Calculated properties

Q: What does RPBE ΔSCF on r2SCAN+rVV10 geometries give for a surface Cu atom (bonded to 9 Cu, and to O of the adsorbate; 0.1 Å above the adsorbate-free surface's top heavy atom; one of 2 alike) beside reacted WO2Cl2 (split into ClO2W (on Cu) and Cl (on Cu)) on bare (111)-oriented copper surface (surface coverage 1.14 nm⁻²) (remark: its lab check passed, but had no case like this; other products may be lower)?
A: The core-level Cu 2p3/2 binding energy (from the Fermi level, calibrated to one measured line) is 932.66 eV and the core-level Cu 2p3/2 binding-energy shift (relative to the substrate's own line) is -0.15 eV.